r²SCAN run on a Si dangling bond (backed by three Si) near the interface of Al2O3 on Si(001), 0.9 Å into the Si from interface 1, the upper (001) face of Si against Al2O3, total charge -1, reaction: Si-H → H in one of that atom's back bonds (remark: one path at one site in one model; more than one step, with one saddle converged; the same calculation in HSE06 missed its lab check) finished: energy of the transition state relative to the neutral passivated site alone and an electron at the conduction edge of Si = 1.89 eV
HSE06 run on O₂Si≡Si• centre near the SiO2/Si(110) interface, 1.4 Å into the amorphous SiO2 from interface 1, total charge -1, reaction: Si-H → H in one of that atom's back bonds (remark: one path at one site in one model; the bonds that change differ from those named; this method missed its lab check) finished: energy of the transition state relative to the neutral passivated site alone and an electron at the conduction edge of Si = 2.93 eV